Calculated properties

gallium tin sulfide (GaSnS3) in P21, No. 4 was studied in r²SCAN+rVV10, where its computed electronic band gap equals 0.00 eV.
LaY3Cu2 in P4/mmm was studied in DFT-r2SCAN, where its computed electronic band gap equals 0.00 eV.
barium platinum sulfide (BaPtS2) in Cmcm, No. 63 was studied in DFT-HSE06, where its computed electronic band gap equals 0.90 eV.
Within DFT-HSE06, Bi3AsSe2 in C2/c is found to have a computed electronic band gap of 0.00 eV.